{"compound": "Ge₂SSe", "system": "Sb substituting for S (Sb_S) (site 1 of 2) in a sheet, doped with 25% antimony", "method": "DFT-PBE", "remark": "doubtful: the moment doesn't fit the electron count, so bands are partly filled on this k-mesh", "total spin magnetic moment of the cell [μB]": 0.555, "maximum spin magnetic moment on a single atom [μB]": 0.057}
{"compound": "rutile titania", "space_group": "P4₂/mnm, No. 136", "system": "N substituting for O (N_O), 1 out of 16", "method": "DFT-r2SCAN", "total spin magnetic moment of the cell [μB]": 1, "maximum spin magnetic moment on a single atom [μB]": 0.622}
{"compound": "LiGaS₂ (lithium gallium sulfide)", "space_group": "P3̄m1, No. 164", "system": "P substituting for S (P_S), 1 out of 18", "method": "PBE+D3(BJ)", "remark": "doubtful: the moment doesn't fit the electron count, so bands are partly filled on this k-mesh", "total spin magnetic moment of the cell [μB]": 0.744, "maximum spin magnetic moment on a single atom [μB]": 0.108}
{"compound": "TiSiO4", "space_group": "C2", "system": "Nb substituting for Ti, 1 in 6", "method": "DFT-r2SCAN", "total spin magnetic moment of the cell [μB]": 1, "maximum spin magnetic moment on a single atom [μB]": 0.283}